DFT results

crystal, symmetry, case, theory, local spin population from Voronoi analysis [electrons]
diamond-cubic Ge, "Fd-3m, No. 227", "Bi_Ge-C_Ge associate, at the measured lattice, charge 0, spin 1/2, about C3v symmetry, nucleus: Ge with 4 Ge at 2.45 Å, 10.5 Å from the atom with the most spin, mean of 3 alike", PBEsol on HSE06 geometries, 0.009